Simulation summary

* second transition state in the aqueous cleavage of the Si-O bond of Si(OH)3-OPO(OH)2 (a cluster model of phosphosilicate glass) by water, 3 further explicit waters, in pure water, associative path; at this point: H transfer: B3LYP-D4/C-PCM length of the Si–O bond to the leaving group 1.815 Å, magnitude of the imaginary frequency ν‡ 559 cm-1
* reaction SiH₄⁺(g, rearranged) → SiH₃(g) + H⁺(g): ωB97M-V//ωB97X-D3(BJ) (remark: not checked against measurements) dissociation energy at 0 K 6.49 eV
* neutral complex [VO(C₆H₅O₂)(OH)₂] in water, tetrahedral, singlet, ligand bound by 1 phenolic O, protonated at phenolic O; ligand, in any protonation state: catecholate: ωB97M-V/SMD//B3LYP-D4 with 12 explicit outer waters total intrinsic atomic orbital (IAO) charge on the outer waters 0.17 e
* H₂* → 2 H* on acac-precovered Ir(111) (3.1 acac/nm²), 1.61 nm² cell, acac: acetylacetonate: RPBE//rev-vdW-DF2 (remark: the layer rearranges into a lower form than its reference; the layer has a lower arrangement that the search missed; the search may have missed a lower arrangement of the layer; no saddle, as the path falls straight to the products) energy at the proposed path's maximum minus that of the non-interacting adsorbed products 0.47 eV
* fluorinated silicate glass (SiOF) containing 7 at.% F (Si₃₆F₈O₆₈ cell), reaction Si-F + HBr → Si-Br + HF of one molecule with one Si-F bond, for a single site chosen for its low-energy transition state, bond length 1.59 Å, the Si under attack bound to 1 F and 3 O and the departing F to 1 Si: r²SCAN+rVV10 (remark: not checked against measurements; the glass is a bond-switching model) energy of the pre-reaction complex relative to the gas-phase molecule and the bare glass -0.26 eV
* non-crystalline In–Ga–Zn oxide with [In]:[Ga]:[Zn] = 4:2:3, O atom (bonded to 2 In, 1 Ga and 1 Zn at 1.89 to 2.32 Å), quenched structure 3, no defects: r²SCAN with semicore states (remark: such values missed their lab check; a learned potential made the glass; the sign means little, as η is near 1) ¹⁷O QCC (C_Q) -2.22 MHz
* Ru(0001) with 1 ML of H in fcc sites, Si atom (in C9H24NO3Si, which has no bond to the surface; bonded to 3 O and C) of reacted (3-aminopropyl)triethoxysilane (turned into C9H24NO3Si (with H from the slab, with no bond to the surface)), adsorbed at an areal density of 0.63/nm²: r²SCAN on r²SCAN+rVV10 geometries (remark: other products may be lower; the hole is probably overscreened in this small cell) q_Bader(Si) with the core hole (hole charge included) 2.90 e, Bader electrons gained by the adsorbate upon core-hole creation (overestimates the charge transfer) 0.21
* dissociation step *CH₃CH(CH₃)NCHCH → *CH₃CH(CH₃)N + *C₂H₂ on the (111) facet of NiSi terminated by both Ni and Si: rev-vdW-DF2 (remark: this method missed its lab check; the surface itself rearranges) transition-state energy relative to the adsorbed reactant 1.34 eV
* gaseous SnCl3I⁺, doublet, cation of: trichloroiodotin: ωB97X-D3(BJ) maximum Cl–Sn–I valence angle 105 °
* Cu2O(100) with 5.6 bridging OH per nm² (a model of copper's native oxide), reaction O-H* + Hf(NMe2)4 → O-Hf(NMe2)3* + HNMe2 (Hf(NMe2)4 = tetrakis(dimethylamido)hafnium) at a full inhibitor layer of bis(dimethylamino)dimethylsilane (bound by SiMe2(NMe2)2 + H* → SiC4H12N* + C2H7N; 1.4 per nm²), 1.43 nm² cell: r²SCAN+rVV10 (remark: an unconfirmed saddle) length of the reacting H–N bond in the transition-state structure 1.74 Å, length of the reacting Hf–O bond in the transition-state structure 2.86 Å, length of the reacting O–H bond in the transition-state structure 1.01 Å, length of the reacting Hf–N bond in the transition-state structure 2.15 Å
* am-Al₂O₃ with a surface OH concentration of 7.2 per nm², C atom (bonded to O and 2 C; one of 2 alike) of intact adsorbed acetylacetone (enol), adsorbed at an areal density of 0.90/nm²: r²SCAN+rVV10 (remark: one small patch, and a learned potential made the glass; the surface is metastable, as it has a lower form) r(C-O) 1.29 Å, minimum C–C bond length 1.41 Å, longest C–C bond 1.48 Å, height h above the top non-H atom of the adsorbate-free slab 0.4 Å
* polar orthorhombic (Pca21) ZrO2 with Ce on 6.25% of the cation sites, (111) film at +2% biaxial strain, one quasi-random Zr30Ce2O64 cell, uniform polarization reversal with the polar and spacer layers swapping roles: r²SCAN+rVV10 (remark: this method missed its lab check; real films switch at far lower fields) intrinsic coercive field from the maximum slope of the switching path, forward 6.3 MV/cm, intrinsic coercive field for backward switching, from the steepest slope of the energy path 6.2 MV/cm
* Sr-doped, O-deficient tetragonal Hf₀.₅Zr₀.₅O₂ (P42/nmc) with Sr on 3.12% of cation sites and compensating vacancies on 1.56% of O sites, on a (111) polar-phase template at +1% epitaxial strain, in its own energetically favored orientation, one Zr₁₆Hf₁₅SrO₆₃ quasirandom configuration: r²SCAN+rVV10 (remark: the tetragonal cell is distorted, and is tetragonal only on average) cell volume per cation 33.72 Å³, (σxx + σyy)/2 with z along the plane normal, tensile positive 1.2 GPa
* amorphous HfO₂ film surface with an areal OH density of 6.7/nm², reaction O-H* + hexyne → O-(hexyne·H)* (hexyne = 3-hexyne), 1.19 nm² supercell: HSE06-D3(BJ)//r²SCAN+rVV10 (remark: not checked against measurements; one patch of a glass that a learned potential made) ΔE, separated reactants → adsorbed products -2.05 eV
* reaction [TiO(OH)₄]²⁻ + C₃H₄O₄ ⇌ [TiO(C₃H₂O₄)(OH)₂]²⁻ + 2 H₂O in aqueous solution, ligand, in any protonation state: malonate: ωB97M-V/C-PCM//B3LYP-D4 with no outer waters (remark: not checked against measurements, and ωB97M-V/SMD's mean absolute error on binding constants is 8.1 log units) log K value for the reaction at 25 °C 23.6
* single interstitial Al atom in a-HfO₂, defect charge +3, ensemble average over cells: PBEsol on r²SCAN geometries (remark: not checked against measurements; a learned potential made the glass; may be too low, as a lower state was found; a lower path may be missing) activation barrier for moving 10 Å from the ground-state site 3.53 eV
* gaseous WBr4, name: tungsten tetrabromide: ωB97M-V//ωB97X-D3(BJ) W 5d weight in the hole orbital created by vertical ionization 61 %, Br 4p weight in the hole orbital created by vertical ionization 37 %, RMS radius of the orbital vacated by vertical ionization 1.9 Å
* CuAl₂ in No. 140, niobium substituting for aluminum: PBEsol + defect scattering theory (remark: not checked against measurements) orientationally averaged specific residual resistivity (dilute limit) 15.4 μΩ cm per at.%
* the gas-phase reaction MoCl3(OH)2 → MoCl2(OH)2 + Cl: a collision-limit estimate on r²SCAN-D4//PBE0-D3(BJ) (remark: not checked against measurements) log10 of the upper-bound first-order rate constant (s⁻¹) in the high-pressure limit at 200 °C -12.5, log10 of the upper-bound first-order rate constant (s⁻¹) in the high-pressure limit at 300 °C -7.4, log10 of the upper-bound first-order rate constant (s⁻¹) in the high-pressure limit at 400 °C -3.7
* shorted FeCAP made of (001)-oriented Pca21 Hf₀.₅Zr₀.₅O₂ and (100)-oriented, oxygen-terminated IrO₂ electrodes, 8 cation planes thick, ordered alloy, rutile IrO2 strained to fit the film, abrupt single-domain model, polarization counted from cubic fluorite, polarized from bottom to top, with one O vacancy in the outermost layer at the top interface, one per 79 Å², neutral cell, planes counted from the interface that the polarization points away from: r²SCAN+rVV10 (remark: not checked against measurements; the film became distorted at an interface) local density of states at the Fermi energy in cation plane 7 0.0026 per eV per cation, local density of states at the Fermi energy in cation plane 8 0.044 per eV per cation
* dissociation of adsorbed CH into C and H adatoms on the Al-terminated RuAl(100) surface: r²SCAN+rVV10//rev-vdW-DF2 (remark: not checked against measurements) reaction energy at infinite separation of the adsorbed species 0.76 eV
* hydrogenated amorphous silicon nitride (SiN:H) with 20% H (modelled as Si44N62H26), one H2O molecule: transition-state theory on r²SCAN on r²SCAN+rVV10 geometries (remark: not checked against measurements; the glass is a bond-switching model; for the intact gas, which may also react with the glass; may be too low, as a cell with no path isn't counted; uncertain by an order of magnitude or more; a real film may be far more permeable; in some cells the gas reacts beyond the saddle) lg P at 200 °C (permeability P in mol/(m·s·Pa), dilute permeant, median over 4 cells) -32.5, lg P at 400 °C (permeability P in mol/(m·s·Pa), dilute permeant, median over 4 cells) -27.5
* BN in No. 216, vacancy on the boron sublattice, charge 0, spin 3/2, about Td symmetry, nucleus: B with 4 N at 1.56 Å, 2.97 Å from the atom with the most spin, mean of 6 alike: HSE06 (remark: in a test radical the isotropic part was over 25% off the all-electron value) isotropic hyperfine parameter a for ¹¹B -0.34 MHz, dipolar hyperfine coupling T of ¹¹B (A∥ = a_iso + 2T) 0.37 MHz
* clean Mo(110), full inhibitor layer of butanoic acid (bound by nPrCOOH → C4H7O* + O* + ½ H2), surface cell area 1.54 nm², 3.9 molecules nm⁻²: rev-vdW-DF2//r²SCAN+rVV10 (remark: r2SCAN+rVV10 missed its lab check on layers' densities and losses; the first product reacted further) average reaction energy per molecule -3.33 eV, re-adsorption reaction energy of the least strongly bound molecule -2.58 eV
* SrIrP in No. 198, geometry optimized at the r²SCAN level: r²SCAN with spin–orbit coupling + Boltzmann transport with a constant mean free path (remark: the same calculation in r2SCAN missed its lab check) ordinary Hall coefficient R0 in the weak-field limit at 295 K (negative for electron-like carriers) 9.60 ×10⁻¹⁰ m³/C
* gaseous NiO(OH), name: hydroxooxonickel: PBE0-D3(BJ)//ωB97X-D3(BJ) (remark: not checked against measurements; a ground state's spin is unsure) IE_ad 10.56 eV
* hydrogen solute at the Σ11[11̄0](113) symmetrical tilt grain boundary in face-centered cubic rhodium, 1 solute atom per 0.84 nm²: RPBE (remark: only its sign in r2SCAN was checked against measurements) Rice-Wang change in work of separation per solute atom, solute left in its as-cleaved position (negative if embrittling) -0.64 eV
* non-crystalline Si₃N₄ with 4.3 surface NH₂ and 4.3 surface NH per square nanometer, bis(cyclopentadienyl)dimethylhafnium adsorbed on a full inhibitor layer of acetylacetone (enol) (bound by Hacac + NH2* → C5H7O2* + NH3; 3.4 per nm²), surface cell area 1.16 nm², p = 10 Pa: transition-state theory on ωB97M-V//r²SCAN+rVV10 (remark: not checked against measurements; one patch of a glass that a learned potential made; the slab has a lower form; with estimated vibrations) log10 of the equilibrium fractional coverage of the molecular (non-dissociated) precursor state at 250 °C, ignoring its reactions -6.6
* clean Si(001)-2×1 with rebonded SB steps, reaction H2O(g) → OH* + H* (dissociative adsorption) at two neighbouring rebonded atoms at a step's foot (bare Si and bare Si), 4.73 nm² cell: RPBE//r²SCAN+rVV10 (remark: not checked against measurements; the steps were kept buckled, though a level form with spins is lower in some methods) pre-reaction adsorption energy, negative when bound -0.47 eV
* cyclo[CH(SiI₃)CHCHCHCH]* → C5H5* + SiI₃* on the Si-terminated PtSi(011) surface (b < a < c): rev-vdW-DF2 Si-C separation at the saddle point for the dissociating bond 2.78 Å, ν‡ (magnitude of the imaginary frequency, fixed slab) 41 cm-1, net QTAIM charge on the adsorbate in the transition state -1.08 e, ZPE(TS) − ZPE(reactant state) -0.08 eV
* amorphous SiO₂ film surface with an areal OH density of 4.1/nm², bis(cyclopentadienyl)ruthenium adsorbed on a full inhibitor layer of butylphosphonic acid (bound by BuPO3H2 + OH* → PC4H10O3* + H2O; 3.4 per nm²), 1.45 nm² supercell: rev-vdW-DF2//r²SCAN+rVV10 (remark: not checked against measurements; one patch of a glass that a learned potential made; the slab has a lower form) E_ads of the molecule (negative = bound) -0.73 eV
* amorphous form of InGaZnO₄, Zn atom (with a share of the trapped electrons; neighbours O at 1.96, 2.01 and 2.12 Å; nearest metal Ga at 2.35 Å; 2.63 Å from the defect) at interstitial H (charge -1; as a hydroxyl; nearest metals Zn at 2.3 Å, Zn at 2.5 Å, Ga at 2.6 Å, Zn at 2.6 Å and Ga at 2.7 Å): LAK ΔSCF on r²SCAN geometries (remark: not checked against measurements; a learned potential made the glass; metals trap two of the electrons, and in HSE06 such forms are almost never as stable as charge +1; without the cell's charged background, about 0.2 eV higher per unit of positive charge) core-electron binding energy shift ΔCEBE of Zn 2p from the Zn mean in the defect-free film -0.14 eV